DFT results

Formula & Symmetry & Theory & Result \\
\hline
Pt5YTe & P4/mmm, #123 & LDA (VWN) & density of states within about 0.2 eV of the Fermi level 0.450 states/eV per atom \\
TaNbV2Al2 & Imm2 & BEEF-vdW & calculated band gap 0.00 eV \\